{"formula": "Hf2Pd3Hg", "sg": "P4mm", "xc": "the Boltzmann equation for a metal (r2SCAN, scaled by Ziman's formula, with PBEsol's spin-orbit correction)", "phonon-limited resistivity at 77 K from the Ziman formula (r2SCAN, including any spin-orbit correction) [uOhm cm]": 4.10}
{"formula": "cubic Al3 S4", "sg": "#227", "xc": "r2SCAN meta-GGA", "magnetic moment [μ_B/atom]": 0.0}
{"formula": "trigonal I3 La4 Sb2", "sg": "#164", "xc": "r2SCAN+rVV10", "bulk elastic modulus [GPa]": 29}
{"formula": "orthorhombic Hf3 N2 O3(110) slab", "sg": "#63", "xc": "r2SCAN+rVV10", "γ_surf [J m-2]": 1.4}
{"formula": "rhombohedral As1 Sn1 Te3", "sg": "#160", "xc": "r2SCAN+rVV10", "heat of formation [eV atom⁻¹]": -0.1}
{"formula": "tetragonal Fe6 Ge1 V1(112) slab", "sg": "#123", "xc": "r2SCAN meta-GGA", "work function φ [eV]": 4.8}
{"formula": "La4Pt3", "sg": "R-3c", "xc": "r2SCAN meta-GGA", "bulk elastic modulus [GPa]": 61}
{"formula": "orthorhombic C4 Nb3 Ti1", "sg": "#65", "xc": "DFT (PBEsol)", "bulk elastic modulus [GPa]": 308}
{"formula": "monoclinic C2 Nd2 S1", "sg": "#15", "xc": "HSE06 hybrid DFT", "heat of formation [eV atom⁻¹]": -1.0}
{"formula": "tetragonal ordered AlSb0.75As0.25", "sg": "#121", "xc": "r2SCAN meta-GGA", "V/N [A^3/atom]": 28}
{"formula": "La2W2O9", "sg": "P-1", "xc": "r2SCAN meta-GGA", "heat of formation [eV atom⁻¹]": -3.0, "measured": "formation enthalpy = -3707 kJ/mol"}
{"formula": "cubic Ga1 Os1", "sg": "#221", "xc": "the Boltzmann equation for a metal (r2SCAN, scaled by Ziman's formula, with PBEsol's spin-orbit correction)", "phonon contribution to the electrical resistivity at 77 K (Ziman formula) [uOhm cm]": 2.90}